Computed values

Sr<sub>2</sub>Ba<sub>2</sub>Sb<sub>3</sub> [C2/m]; r2SCAN + SOC; valence-band spin splitting 0.00 meV; linear-in-k valence-band spin-splitting parameter 0.00 eV Å; SOC-induced conduction-band spin splitting 0.00 meV; spin-splitting coefficient α for conduction electrons 0.00 eV Å
Rb3MgBr5 [I4/mcm]; r2SCAN+rVV10; calculated band-gap energy 4.3 eV
Ni2F5 [C2/m]; r2SCAN+U; ε<sub>2</sub> at 3 eV excluding the intraband (Drude) term 0.84; ε<sub>2</sub> at 5 eV excluding the intraband (Drude) term 0.94
Mn(N<sub>2</sub>H<sub>5</sub>)Cl<sub>3</sub>·2H<sub>2</sub>O [P2<sub>1</sub>/c]; r2SCAN+U+rVV10; enthalpy of formation -0.9 eV per atom
TlScGeSe3 [P21/m]; HSE06; calculated direct band gap 1.66 eV; calculated fundamental gap including spin–orbit effects 1.32 eV; calculated minimum direct band gap with spin-orbit coupling 1.62 eV
SnSr<sub>2</sub>Se<sub>3</sub> [Immm]; HSE06; calculated band-gap energy 1.8 eV
hexagonal Y(OH)3 [P63/m]; HSE06; calculated direct band gap 5.55 eV; calculated fundamental gap including spin–orbit effects 5.55 eV
MnZnO<sub>2</sub> [I-42d]; r2SCAN+U; energy above the hull (EAH) 15 meV per atom; density 5.05 g/cm^3
Co<sub>2</sub>TaZr [P2<sub>1</sub>/m]; r2SCAN; atomic volume 15 Å³ per atom
La<sub>2</sub>TeI<sub>2</sub> [R-3m]; r2SCAN+rVV10; C<sub>abs</sub>/V of a small sphere in water (400–700 nm) 20 μm²/μm³; C<sub>abs</sub>/V of a small sphere in water (700–1350 nm) 18 μm²/μm³
GaLaO<sub>3</sub> [P4/mbm]; r2SCAN; mean net atomic charge of La from Bader analysis 2.17 e; mean net atomic charge of Ga from Bader analysis 2.01 e; mean net atomic charge of O from Bader analysis -1.39 e
SnPdLaLi [F-43m]; r2SCAN; n-type DOS effective mass 2.6 m_0; conduction band effective density of states N<sub>c</sub> at 300 K 1e+20 cm⁻³; spacing of the two lowest CBs 1.56 eV; hole mass 0.25 m_0; density-of-states mass m<sub>d</sub>* for holes 1.4 m_0; effective density of states for holes at T = 300 K 4.3e+19 cm⁻³